Simulation summary

crystal & space group & system & functional & remark & result \\
\hline
cubic LaAlO3 & Pm-3m & - & r2SCAN & doubtful & harmonic average of the effective mass of holes over crystal directions 0.909 m0 \\
strontium titanate (SrTiO$_3$) & P4mm & - & revTPSS & doubtful & harmonic average of the effective mass of holes over crystal directions 1.162 m0 \\
CdHgZn$_2$S$_2$Se$_2$ & P3m1 & 2 + 2 superlattice & LDA & - & harmonic average of the effective mass of holes over crystal directions 0.191 m0 \\
ordered Mg$_{0.5}$Hg$_{0.5}$Te & P3m1 & - & PBE & - & harmonic average of the effective mass of holes over crystal directions 0.153 m0 \\
In$_2$Al$_2$SbAsP$_2$ & Pmm2 & 1 + 1 superlattice & RPBE & doubtful & harmonic average of the effective mass of holes over crystal directions 0.382 m0 \\
hafnium tetrachloride (HfCl$_4$) & P2/c & - & r2SCAN+D3(BJ) & doubtful & harmonic average of the effective mass of holes over crystal directions 1.720 m0 \\
yttrium scandate (YScO$_3$) & P6$_3$/mmc & - & PW91 & doubtful & harmonic average of the effective mass of holes over crystal directions 1.394 m0 \\
Cs2Ca2Br3Cl3 & P-6m2 & 1 + 1 superlattice & BLYP & doubtful & harmonic average of the effective mass of holes over crystal directions 1.742 m0 \\
orthorhombic silicon disulfide & - & - & PBE+D3(BJ) & - & harmonic average of the effective mass of holes over crystal directions 1.487 m0 \\
Hf2SiGeO8 & Cmmm & 1 + 1 superlattice & PBEsol & - & harmonic average of the effective mass of holes over crystal directions 1.670 m0 \\
NaLiBi2Te4 & I-4m2 & 1 + 1 superlattice & r2SCAN+rVV10 & doubtful & harmonic average of the effective mass of holes over crystal directions 0.605 m0 \\
Be4IBr6Cl & Pm & 1 + 1 superlattice & rev-vdW-DF2 & doubtful & harmonic average of the effective mass of holes over crystal directions 3.282 m0 \\
ordered In$_{0.5}$Al$_{0.5}$As & Pmc2$_1$ & - & PBEsol & - & harmonic average of the effective mass of holes over crystal directions 0.140 m0 \\
SnTiSe4 & I-4 & - & WC & - & harmonic average of the effective mass of holes over crystal directions 0.691 m0 \\
Al2PAs & R3m & - & WC & - & harmonic average of the effective mass of holes over crystal directions 0.278 m0; VRH shear modulus G 42.26 GPa; Young's modulus (Voigt–Reuss–Hill average) 107.2 GPa; C$_{11}$ 141.9 GPa; C$_{12}$ 49.43 GPa; C$_{13}$ 40.49 GPa \\
chalcopyrite magnesium germanium phosphide & - & - & GLLB-SC & - & harmonic average of the effective mass of holes over crystal directions 0.326 m0 \\
Ba$_2$TiSnO$_6$ & P4/mmm & - & PBEsol+U & doubtful & harmonic average of the effective mass of holes over crystal directions 1.082 m0 \\
Cs2Na2TeS & P4mm & 1 + 1 superlattice & PBE+D3(BJ) & - & harmonic average of the effective mass of holes over crystal directions 1.060 m0; VRH shear modulus G 9.76 GPa; Young's modulus (Voigt–Reuss–Hill average) 25.06 GPa; highest zone-center phonon frequency of the computed cell 198.8 cm^-1; polycrystalline Poisson's ratio ν (Hill average) 0.285; longitudinal wave velocity of the polycrystalline aggregate 2.909 km s⁻¹ \\
Mg$_3$AsP & P3m1 & 1 + 1 superlattice & PBEsol & - & harmonic average of the effective mass of holes over crystal directions 0.233 m0; VRH shear modulus G 26.75 GPa; Young's modulus (Voigt–Reuss–Hill average) 69.90 GPa; highest zone-center phonon frequency of the computed cell 322.5 cm^-1; polycrystalline Poisson's ratio ν (Hill average) 0.307; longitudinal wave velocity of the polycrystalline aggregate 5.698 km s⁻¹ \\
low-cristobalite AlPO4 & C2221 & - & r2SCAN & - & harmonic average of the effective mass of holes over crystal directions 2.323 m0 \\
PdBrCl & P2/c & 2 + 2 superlattice & rev-vdW-DF2 & doubtful & harmonic average of the effective mass of holes over crystal directions 2.034 m0 \\
ordered ZnSe$_{0.5}$S$_{0.5}$ & P3m1 & 2 + 2 superlattice & PBE & - & harmonic average of the effective mass of holes over crystal directions 0.328 m0 \\
tungsten trioxide (WO$_3$) & R-3c & - & r2SCAN & doubtful & harmonic average of the effective mass of holes over crystal directions 2.330 m0 \\
Ge$_2$N$_2$O & Cmc2$_1$ & - & LDA & - & harmonic average of the effective mass of holes over crystal directions 1.627 m0 \\
ZnCdC$_2$O$_6$ & R32 & 2 + 2 superlattice & PW91 & - & harmonic average of the effective mass of holes over crystal directions 2.134 m0 \\
tetragonal perovskite barium titanate & - & - & PBE & doubtful & harmonic average of the effective mass of holes over crystal directions 1.244 m0 \\
PbGeZn$_2$O$_4$ & P4mm & 1 + 1 superlattice & LDA & - & harmonic average of the effective mass of holes over crystal directions 0.833 m0 \\
SnPtSe2S2 & P2/m & 4 + 4 superlattice & rev-vdW-DF2 & - & harmonic average of the effective mass of holes over crystal directions 0.487 m0 \\
ordered In$_{0.5}$Ga$_{0.5}$Se & Pmn2$_1$ & - & r2SCAN & - & harmonic average of the effective mass of holes over crystal directions 0.452 m0 \\
CsKSn$_2$P$_2$ & P3m1 & 1 + 1 superlattice & LDA & - & harmonic average of the effective mass of holes over crystal directions 0.300 m0 \\
silicon diselenide (SiSe$_2$) & Ibam & - & r2SCAN & - & harmonic average of the effective mass of holes over crystal directions 1.175 m0 \\
InAlAsSb & Pmm2 & - & PBEsol & doubtful: the gap is so narrow that the bands may be inverted & harmonic average of the effective mass of holes over crystal directions 0.067 m0 \\